Compound	Space group	Method	Remark	Result
R3̄c Ni₃C(011̄2) deposited on P4₁2₁2 SiO₂(100)	-	r²SCAN+rVV10	-	shortest film–substrate distance 1.89 Å
P4/nmm BaZrN2(001) on P3121 Se(10-10)	-	r²SCAN+rVV10	-	work of separation 0.980 J/m²; shortest film–substrate distance 1.87 Å; dipole-induced potential shift at the interface -2.86 eV
Cmcm Zr₃AlN(010) deposited on Fm3̄m TaN(100), lattice match 2	-	r²SCAN+rVV10	-	work of separation 3.58 J/m²; shortest film–substrate distance 2.19 Å; work function of Zr₃AlN minus that of TaN 1.07 eV
Pmc2₁ AlInN₂(010) [wurtzite (10-10)] deposited on C2/c SnNb₂O₆(100)	-	r²SCAN+rVV10	-	work of separation 0.956 J/m²; shortest film–substrate distance 2.21 Å; dipole-induced potential shift at the interface 0.0851 eV
F4̄3m BAs(111)B/P3̄m1 Pr₂O₃(0001) junction	-	r²SCAN+rVV10 with HSE06 band edges	4f levels left out	valence band offset ΔE_v (positive if lower in Pr₂O₃) 2.91 eV; conduction band offset ΔE_c (positive if lower in Pr₂O₃) -0.530 eV
I4̄2m V₃S(110) deposited on F4̄3m CdTe(100), lattice match 2	-	r²SCAN+rVV10	-	shortest film–substrate distance 2.67 Å; dipole-induced potential shift at the interface -0.0257 eV
Zr3GaC	Pm-3m	DFT (r2SCAN)	-	density 6.48 g/cm3; cohesive energy (E_coh) 6.13 eV atom⁻¹; DOS at the Fermi level 0.421 per eV per atom
ErTaO₄ on top of 4H-SiC	-	DFT (r2SCAN)	a learned potential made the glass	insulator density 8.09 g/cm3; relative permittivity of the insulating film at optical frequencies 3.87